When PdPt₃Si₄ (space group #6) is calculated with DFT (r2SCAN), the mean interatomic distance between platinum and its 10 nearest neighbouring atoms is 2.674 Å and the mean interatomic distance between palladium and its 10 nearest neighbouring atoms is 2.674 Å.